| Compound | Space group | Case | Method | Remark | Result |
|---|---|---|---|---|---|
| zinc-blende InAs | F-43m | interstitial P, with the pure elements as reservoirs | rev-vdW-DF2 with HSE06 band edges | a lower state may be missing; not checked against measurements | defect formation energy with E_F halfway between the VBM and CBM 2.19 eV; defect charge state q (E_F at midgap) 1 e |
| monoclinic HfO2 | P21/c | interstitial Ag, with the pure elements as reservoirs | hybrid DFT (HSE06) | a lower state may be missing; not checked against measurements | defect formation energy with E_F halfway between the VBM and CBM 4.62 eV; defect charge state q (E_F at midgap) 1 e; formation energy in the +3 charge state with the Fermi level at the valence band maximum -0.75 eV; formation energy in the +2 charge state with the Fermi level at the valence band maximum 0.24 eV; formation energy in the +1 charge state with the Fermi level at the valence band maximum 1.78 eV; formation energy in the -1 charge state with the Fermi level at the valence band maximum 11.37 eV |
| α-alumina | #167 | Ar interstitial defect (Arᵢ), Δμ_i = 0 for all elements, relative to the elemental phases | hybrid DFT (HSE06) | a lower state may be missing; not checked against measurements | defect formation energy with E_F halfway between the VBM and CBM 12.66 eV; defect charge state q (E_F at midgap) 0.00 e; formation energy in the +3 charge state with the Fermi level at the valence band maximum 6.08 eV; formation energy in the 0 charge state with the Fermi level at the valence band maximum 12.66 eV; formation energy in the -2 charge state with the Fermi level at the valence band maximum 28.14 eV |
| rhombohedral indium gallium zinc oxide | #160 | Ce at the Ga position (Ce_{Ga}), Δμ_i = 0 for all elements, relative to the elemental phases | r2SCAN with HSE06 band edges | not checked against measurements | defect formation energy with E_F halfway between the VBM and CBM -3.50 eV; defect charge state q (E_F at midgap) 1 e |
| YAl3N4 | Cm | As on Al's site, an ordered alloy, on the 2a site with 4 N neighbours at a mean 1.96 Å, with the pure elements as reservoirs | hybrid DFT (HSE06) | not checked against measurements | defect formation energy with E_F halfway between the VBM and CBM 4.02 eV; defect charge state q (E_F at midgap) 2 e; formation energy in the +2 charge state with the Fermi level at the valence band maximum 0.28 eV; formation energy in the 0 charge state with the Fermi level at the valence band maximum 4.16 eV; formation energy in the -2 charge state with the Fermi level at the valence band maximum 10.02 eV; formation energy in the -3 charge state with the Fermi level at the valence band maximum 13.54 eV |
| cubic dysprosium oxide | #206 | Li interstitial defect (Liᵢ), Δμ_i = 0 for all elements, relative to the elemental phases | r2SCAN with HSE06 band edges | a lower state may be missing; the guest's 4f shell is frozen; not checked against measurements | defect formation energy with E_F halfway between the VBM and CBM -0.97 eV; defect charge state q (E_F at midgap) 1 e |
| cubic indium oxide | - | Zn at the In position (Zn_{In}), Wyckoff position 24d, 6 O neighbors, mean distance 2.19 Å, chemical potentials referenced to the elemental phases (Δμ_i = 0) | r2SCAN with HSE06 band edges | not checked against measurements | defect formation energy with E_F halfway between the VBM and CBM 2.75 eV; defect charge state q (E_F at midgap) -1 e |
| rutile tin dioxide | P4$_{2}$/mnm | Re atom occupying a Sn lattice site, with the pure elements as reservoirs | r2SCAN with HSE06 band edges | not checked against measurements | defect formation energy with E_F halfway between the VBM and CBM -0.50 eV; defect charge state q (E_F at midgap) 2 e |
| monoclinic Al₇ScN₈ | #8 | C at the Al position (C_{Al}), ordered alloy, Wyckoff position 2a, coordinated by 4 N at an average distance of 1.91 Å, chemical potentials referenced to the elemental phases | rev-vdW-DF2 with HSE06 band edges | not checked against measurements | defect formation energy with E_F halfway between the VBM and CBM 6.16 eV; defect charge state q (E_F at midgap) 1 e |
| zinc-blende GeSi | F-43m | Cd on Si's site, with the pure elements as reservoirs | hybrid DFT (HSE06) | not checked against measurements | defect formation energy with E_F halfway between the VBM and CBM 2.08 eV; defect charge state q (E_F at midgap) -1 e; formation energy in the +1 charge state with the Fermi level at the valence band maximum 2.12 eV; formation energy in the 0 charge state with the Fermi level at the valence band maximum 2.20 eV; formation energy in the -1 charge state with the Fermi level at the valence band maximum 2.62 eV; formation energy in the -2 charge state with the Fermi level at the valence band maximum 3.35 eV |
| triclinic HZO | #2 | C at the Hf position (C_{Hf}), ordered alloy, elemental reference states for all atomic chemical potentials | r2SCAN with HSE06 band edges | not checked against measurements | defect formation energy with E_F halfway between the VBM and CBM 9.32 eV; defect charge state q (E_F at midgap) 0.00 e |
| cubic diamond (carbon) | - | substitutional Cd impurity (Cd_{C}), Δμ_i = 0 for all elements, relative to the elemental phases | rev-vdW-DF2 with HSE06 band edges | not converged with the cell's size; not checked against measurements | defect formation energy with E_F halfway between the VBM and CBM 15.37 eV; defect charge state q (E_F at midgap) -1 e |
| indium nitride | - | Mg at the In position (Mg_{In}), Δμ_i = 0 for all elements, relative to the elemental phases | r2SCAN with HSE06 band edges | an unsure finite-size correction; not checked against measurements | defect formation energy with E_F halfway between the VBM and CBM 0.21 eV; defect charge state q (E_F at midgap) -1 e |
| B20 ruthenium monosilicide | - | Zn interstitial defect (Znᵢ), Δμ_i = 0 for all elements, relative to the elemental phases | r2SCAN with HSE06 band edges | an unsure finite-size correction; a lower state may be missing; not checked against measurements | defect formation energy with E_F halfway between the VBM and CBM 4.41 eV; defect charge state q (E_F at midgap) 2 e |
| tungstenite (tungsten disulfide) | #194 | Ce at the W position (Ce_{W}), Δμ_i = 0 for all elements, relative to the elemental phases | rev-vdW-DF2 with HSE06 band edges | not checked against measurements | defect formation energy with E_F halfway between the VBM and CBM 0.51 eV; defect charge state q (E_F at midgap) -1 e |
| magnesium oxide | - | Ba at the Mg position (Ba_{Mg}), Δμ_i = 0 for all elements, relative to the elemental phases | rev-vdW-DF2 with HSE06 band edges | not converged with the cell's size; not checked against measurements | defect formation energy with E_F halfway between the VBM and CBM 5.70 eV; defect charge state q (E_F at midgap) 0.00 e |
| 2H-tungsten diselenide | - | B interstitial defect (Bᵢ), Δμ_i = 0 for all elements, relative to the elemental phases | hybrid DFT (HSE06) | a lower state may be missing; not checked against measurements | defect formation energy with E_F halfway between the VBM and CBM 2.98 eV; defect charge state q (E_F at midgap) 0.00 e; formation energy in the +1 charge state with the Fermi level at the valence band maximum 2.44 eV; formation energy in the 0 charge state with the Fermi level at the valence band maximum 2.98 eV; formation energy in the -1 charge state with the Fermi level at the valence band maximum 3.75 eV |
| monoclinic boron carbide | #8 | Al interstitial defect (Alᵢ), best-case growth conditions for incorporation, μ_Al = -0.17 eV with the elemental standard state as zero | r2SCAN with HSE06 band edges | a lower state may be missing; not checked against measurements | defect formation energy with E_F halfway between the VBM and CBM 5.90 eV |
| alpha-germanium selenide | - | Zr at the Ge position (Zr_{Ge}), Δμ_i = 0 for all elements, relative to the elemental phases | r2SCAN+rVV10 with HSE06 band edges | not checked against measurements | defect formation energy with E_F halfway between the VBM and CBM -1.52 eV; defect charge state q (E_F at midgap) 1 e |
| cubic yttrium oxide | #206 | Cu at the Y position (Cu_{Y}), site 8a, first shell 6 × O at 2.28 Å on average, μ_i = μ_i(elemental) | rev-vdW-DF2 with HSE06 band edges | not checked against measurements | defect formation energy with E_F halfway between the VBM and CBM 8.88 eV; defect charge state q (E_F at midgap) -1 e |
| alpha-quartz germanium dioxide | - | Al at the Ge position (Al_{Ge}), Δμ_i = 0 for all elements, relative to the elemental phases | rev-vdW-DF2 with HSE06 band edges | not checked against measurements | defect formation energy with E_F halfway between the VBM and CBM -1.99 eV; defect charge state q (E_F at midgap) -1 e |
| alpha-Si3N4 | P31c | Mn on Si's site, on the 6c site with 4 N neighbours at a mean 1.74 Å, with the pure elements as reservoirs | r2SCAN with HSE06 band edges | not checked against measurements | defect formation energy with E_F halfway between the VBM and CBM 2.87 eV; defect charge state q (E_F at midgap) -1 e |
| monoclinic tungsten trioxide | #14 | N interstitial defect (Nᵢ), Δμ_i = 0 for all elements, relative to the elemental phases | rev-vdW-DF2 with HSE06 band edges | a lower state may be missing; not checked against measurements | defect formation energy with E_F halfway between the VBM and CBM 1.16 eV; defect charge state q (E_F at midgap) 3 e |
| monoclinic arsenic triselenide | - | F interstitial defect (Fᵢ), Δμ_i = 0 for all elements, relative to the elemental phases | hybrid DFT (HSE06) | a lower state may be missing; not checked against measurements | defect formation energy with E_F halfway between the VBM and CBM -1.73 eV; defect charge state q (E_F at midgap) -1 e; formation energy in the +1 charge state with the Fermi level at the valence band maximum -2.17 eV; formation energy in the -1 charge state with the Fermi level at the valence band maximum -0.70 eV |